Simulation summary

A neutral I interstitial in CaTlTeI (R3m) (28-atom cell) was studied in DD-RSH-CAM, where its calculated largest energy gap near the Fermi level equals 1.832 eV. A neutral Se-on-Pb antisite defect (site 1 of 4) in triclinic Pb₈S₄SeTe₃ (P-1, #2) (32-atom simulation cell, with respect to the elemental phases) was studied in HSE06 hybrid DFT (remark: doubtful: it includes the strain energy of another functional's geometry), where its E_f equals 2.1 eV. Within HISS, Ba3Pd2Cu2 (C2/m) is found to have a calculated E_gap of 0.0 eV. Within TASK, PtSi3As2 (P1) is found to have a calculated largest energy gap near the Fermi level of 0.746 eV and a calculated gap between the highest occupied and lowest unoccupied levels of 0.746 eV. Within DFT (PBEsol), a neutral missing Ge atom in orthorhombic Sr₂Rh₅Ge₄ (Fmmm, #69) (33-atom simulation cell, with respect to the elemental phases) is found to have an E_f of 2.8 eV. monoclinic Rb₂ZrCl₂I₄ (C2/m, #12) was studied in sX-LDA (remark: doubtful), where its effective mass of electrons equals 1.51 mₑ. The (11-20) surface of rhombohedral CdZn₂S₃ (R3m, #160) (film 3.9 angstroms in thickness) was studied in HSE06 hybrid DFT, where its ionization potential (IP) equals 6.8 eV. Within r2SCAN meta-GGA, Tl substituting for Pb in CsPbCl2Br (Cmmm) (1 in 6) is found to have an a-axis lattice constant of 11.02 Å, a unit-cell parameter b of 11.07 Å, a c lattice constant of 5.998 Å, a doped-site bond distance d_avg, averaged over the 6 nearest neighbours of 2.897 Å and a ΔV_atom/V_atom of -0.773 %. The (11-20) surface of CoCu2Al (R3m) (5.2 Å film) was studied in DFT (PBEsol), where its workfunction equals 4.3 eV. cubic Sr₂FeNiO₆ (Fm-3m, #225) was studied in DFT (PBEsol) (remark: doubtful), where its spin polarization near the Fermi level equals -22.80 %. The (0001) surface of hexagonal Ag₃InGa₃ (P6₃/mmc, #194) (film 9.5 angstroms in thickness) was studied in SG4 (remark: doubtful: it includes the strain energy of another functional's geometry), where its γ_surf equals 0.6 J/m^2. Within PET-OMat-S (machine-learned potential), rhombohedral La₄InGa₂ (R-3m, #166) is found to have a B_0 of 41 GPa. Within HSE06 hybrid DFT, trigonal ScZr₃Zn₈ (P3m1, #156) is found to have a D(E) averaged from about 0.4 eV below to about 0.4 eV above E_F of 0.708 states/eV per atom. Within r2SCAN meta-GGA, a neutral Al vacancy in FeAlSi (I4mm) (27-atom cell, from the pure elements) is found to have an E_f of 1.1 eV. Within rev-vdW-DF2, a two-dimensional crystal of monoclinic FeTaTe₃ (P2₁/m, #11) (1 monolayer) is found to have a net magnetic moment μ of 0.4 Bohr magnetons per atom. A two-dimensional crystal of rhombohedral Zr₃TiSe₈ (R-3m, #166) (thickness of 2 layers) was studied in r2SCAN+D3(BJ), where its energy of cleavage equals 0.3 J/m^2. Within PET-MAD-S 1.6 (machine-learned potential), the (110) surface of monoclinic Li₂CaBr₄ (C2/m, #12) (film 8.1 angstroms in thickness) is found to have a γ_surf of 0.3 J/m^2. tetragonal Rb₂NbCl₄Br₂ (I4/mmm, #139) was studied in DFT (PBEsol), where its elastic modulus C33 equals 20.44 GPa, its elastic modulus C44 equals 9.15 GPa, its polycrystalline Poisson's ratio ν (Hill average) equals 0.274, its polycrystalline longitudinal sound velocity equals 2.560 km/s, its aggregate shear-wave velocity V_S equals 1.429 km/s and its Debye temperature (elastic) equals 154.5 K. The (010) surface of orthorhombic Mg₂LaPd (Cmcm, #63) (film 10.4 angstroms in thickness) was studied in r2SCAN meta-GGA, where its D(E) averaged from about 0.2 eV below to about 0.2 eV above E_F equals 0.739 states/eV per atom. Within DFT-LDA, a sheet of MgAl2Se4 is found to have a calculated largest energy gap near the Fermi level of 1.121 eV and a calculated gap between the highest occupied and lowest unoccupied levels of 1.121 eV. Within r2SCAN meta-GGA, Ag substituting for Ir in Mg2IrAl3 (R-3m) (1 in 8) is found to have an a-axis lattice constant of 5.266 Å, a c lattice constant of 12.57 Å, a doped-site bond distance d_avg, averaged over the 6 nearest neighbours of 2.650 Å and a ΔV_atom/V_atom of 1.024 %. The (100) surface of tetragonal CsRbH₂Cl₄ (I422, #97) (film 7.2 angstroms in thickness) was studied in HSE06 hybrid DFT, where its ionization potential (IP) equals 7.9 eV. The (100) surface of Rb2TiCl4Br2 (I4/mmm) (10.7 Å film) was studied in HISS, where its ionization potential (IP) equals 8.0 eV. Within r2SCAN meta-GGA, the (110) surface of monoclinic TiTa₂Nb₂ (C2/m, #12) (film 4.3 angstroms in thickness) is found to have a D(E) averaged from about 0.2 eV below to about 0.2 eV above E_F of 1.298 states/eV per atom.